First-principles data

crystal; space group; theory; result
NaHgI3; C2/c; r2SCAN+rVV10; volume 38.9 Å³/atom
KZn4Sb3O12; R3; r²SCAN; "density 5.67 g/cm³; energy above competing phases -17 meV/atom; cohesive energy 4.07 eV/atom"